First-principles data

| crystal | symmetry | system | method | electron affinity [eV] |
|---|---|---|---|---|
| Cd3S4Se2Zn3 | C2, no. 5 | (100) face, film thickness 6.0 Å | r²SCAN+SOC | 3.7 |
| Cs3Au2Br | P4/mmm | (110) surface, 8.9 Å film | r²SCAN+D3(BJ) | 1.8 |
| ordered CdSe0.75Te0.25 | R3m, no. 160 | (11-20) face, film thickness 8.7 Å | HISS | 3.9 |
| InSbTe2 | R-3m | (10-10) surface, 7.7 Å film | SCAN+rVV10 | 4.1 |
| AgCsS3 | C2/c, no. 15 | (001) face, film thickness 10.3 Å | PBEsol | 3.2 |
| Br2S2Zr | - | free-standing 2D crystal | HSE06 | 4.3 |
| As5B4Ga | Imm2, no. 44 | (100) face, film thickness 6.9 Å | WC | 4.6 |
| In3La2Te6Y | C2/m, no. 12 | (010) face, film thickness 13.3 Å | HSE06 | 2.9 |